First-principles data

Crystal	Space group	Case	Method	Remark	Result
niobium trialuminide	I4/mmm	He<sub>i</sub> center, preferred site, He with 5 neighboring Al, referenced to gas-phase He	r²SCAN	not checked against measurements	solution energy without ZPE correction 3.90 eV; dissolution energy including zero-point vibrational energy 4.01 eV
gaseous SiH3(StBu)	-	name: (tert-butanethiolato)silane	binary-encounter-Bethe (BEB) theory on Hartree-Fock orbitals with an ωB97M-V threshold	this method missed its lab check	maximum total EI cross section 18.2 Å²
a 5-atom Ni cluster on bare TiC(100)	-	lowest form found, unreacted with the surface	r2SCAN+rVV10	this method missed its lab check	energy per atom to break the cluster up completely into isolated adatoms on the surface 0.72 eV; ΔE for detaching one adatom to infinite separation on the surface 0.81 eV; E<sub>form</sub> per atom (vs. bulk metal) 0.87 eV; E<sub>b</sub> = (E<sub>slab</sub> + n E<sub>atom</sub> − E<sub>cluster</sub>/slab)/n 3.97 eV; fragmentation energy into adsorbed clusters of 3 and 2 atoms 1.58 eV
Ga–As oxidation by Br<sub>2</sub>(aq) in GaAs modeled as the Ga(OH)<sub>2</sub>(H<sub>2</sub>O)-AsH<sub>2</sub> cluster	-	3 additional explicit water molecules, 1 M etchant, stepwise oxidation, alternative to the lowest pathway found	ωB97M-V/C-PCM//B3LYP-D4	this method missed its lab check; rough, as a constrained structure stands in for a saddle; the metal has fewer neighbors than in many solids, so may react far more easily than its film; the metal may hold too few waters; ωB97M-V's barriers on metals are below measured ones	ΔG‡(25 °C, largest rise from reactants or any earlier minimum) 6.8 kJ/mol
baddeleyite (zirconium oxide)	-	nearest-neighbor Sc<sub>Zr</sub>–H<sub>i</sub> pair, most stable configuration of each charge state	HSE06	not checked against measurements	formation energy relative to the unstrained crystal at -1.5% hydrostatic volume strain, defect charge 0 -13 meV; formation energy relative to the unstrained crystal at +1.5% hydrostatic volume strain, defect charge 0 4 meV; E<sub>form</sub>(ε<sub>biax</sub> = -2%) − E<sub>form</sub>(ε<sub>biax</sub> = 0), (001) plane, q = 0 105 meV; E<sub>form</sub>(ε<sub>biax</sub> = +2%) − E<sub>form</sub>(ε<sub>biax</sub> = 0), (001) plane, q = 0 -76 meV; change in defect formation energy at -1% strain under uniaxial stress along [100], charge state 0 10 meV; change in defect formation energy at +1% strain under uniaxial stress along [100], charge state 0 -14 meV
a-SiO<sub>2</sub>/a-InGaZnO<sub>4</sub> stack (model 2)	-	O vacancy with added N (charge -1; 2.2 Å into the amorphous InGaZnO4 from the interface; nearest its centre are N at 0.0 Å, Ga at 1.9 Å and Zn at 2.0 Å) in a stack	PBEsol on HSE06 geometries	atoms' shifts narrowly missed their lab check; one small model of the interface; includes a wider rearrangement of the stack	defect-induced initial-state Ga 2p CLS of a single atom at 1.9 Å from the centre of the defect -0.22 eV; defect-induced initial-state Zn 2p CLS of a single atom at 2.0 Å from the centre of the defect -0.34 eV; defect-induced initial-state Ga 2p CLS of a single atom at 2.0 Å from the centre of the defect -0.18 eV; defect-induced initial-state In 3d CLS of a single atom at 2.2 Å from the centre of the defect -0.22 eV; defect-induced initial-state O 1s CLS of a single atom at 2.8 Å from the centre of the defect -0.30 eV; defect-induced initial-state O 1s CLS of a single atom at 2.9 Å from the centre of the defect -0.54 eV
wurtzite gallium(III) nitride	-	nearest-neighbor Li<sub>Ga</sub>–Mn<sub>Ga</sub> pair, q = 0, point group Cs	r²SCAN	-	interatomic distance d_Li–N from the defect Li, averaged over 3 adjacent N atoms 1.992 Å; net spin magnetic moment 2 μ_B
tetragonal lead titanium oxide	P4mm	Mn<sub>i</sub> center	HSE06	-	Mn–O nearest-neighbour bond length for charge +3 1.85 Å; Mn–O nearest-neighbour bond length for charge +2 1.87 Å; Mn–O nearest-neighbour bond length for charge +1 1.87 Å
wurtzite AlN	P63mc	Cd on Al's site, charge +1, spin 1, about C1 symmetry, nucleus: Al with 4 N at 1.88 to 1.90 Å, 1.9 Å from the atom with the most spin, mean of 2 alike	HSE06	-	²⁷Al quadrupolar coupling constant 4.60 MHz; asymmetry parameter η 0.03; atomic spin population (Voronoi partitioning) -0.003 electrons; N<sub>s</sub>↑ − N<sub>s</sub>↓ in the atom's PAW sphere -0.002 electrons; atomic p spin population ρ<sub>p</sub> (PAW sphere) -0.004 electrons; d contribution to the site's PAW-sphere spin magnetisation 0.003 electrons
regular Si atom (as a self-trapping site) near the interface of HfO2/SiO2 on Si0.75Ge0.25(001) strained to Si	-	within the amorphous HfO<sub>2</sub> layer, at a distance of 0.2 Å from its first boundary with SiO<sub>2</sub> (interface 2), site with 4 nearest-neighbor O	TASK	one site in one model; shallow levels aren't counted	lowest-energy charge state over the entire Si<sub>0.75</sub>Ge<sub>0.25</sub> bandgap 0.00 e
gaseous CH2FBr	-	name: bromofluoromethane	G0W0@ωB97X-D3(BJ)//ωB97X-D3(BJ)	-	E<sub>B</sub> of occupied level 7 (numbered from the HOMO, degenerate levels grouped) 18.3 eV
the reaction SiH4* → SiH3* + H* on Si-terminated Mo3Si(110) precovered with 6.7 I per nm²	-	1.35 nm² cell	RPBE//rev-vdW-DF2	the layer rearranges into a higher form than its reference, and a lower one may exist; it binds differently on the clean surface	transition-state destabilisation relative to the clean surface, both energies referenced to the gas (positive = less stable) 2.25 eV
layered hexagonal (held flat) AlN with Ca on 8.33% of the cation sites and Ti on 8.33% of the cation sites	-	clamped to the wurtzite phase's (0001) plane at 0% biaxial strain, one quasi-random Al40Ca4Ti4N48 cell	r2SCAN+rVV10	-	cell volume normalised by the number of cation sites 19.58 Å³; c/a axial ratio 1.406; average biaxial film stress σ<sub>f</sub> (compressive negative) -29.8 GPa
Y/Pd(100) (single adatom)	-	-	GGA-PBEsol	the same calculation in r2SCAN+rVV10 missed its lab check on barriers	hopping barrier along the easiest diffusion direction 0.711 eV; activation energy for adatom exchange with a surface atom 0.961 eV
V_N + F near the SiO<sub>2</sub>/GaN(1-100) interface	-	GaN side of interface 1, d = 0.5 Å	HISS	one site in one model; includes a wider rearrangement of the stack; the carrier is trapped on other atoms nearby; not checked against measurements	energy required to remove the F atom to a free neutral atom at fixed defect charge 0 5.35 eV
aqueous cleavage of the Si-Si bond of SiH(OSiH3)2-SiH3 (a cluster model of silicon's native oxide) by water (helped by NH3)	-	3 added explicit waters, c(etchant) = 1 mol/L, along the associative path	ωB97M-V/SMD//B3LYP-D4	this method missed its lab check	relative electronic energy of the product complex (separated reactants set to zero) -161.1 kJ/mol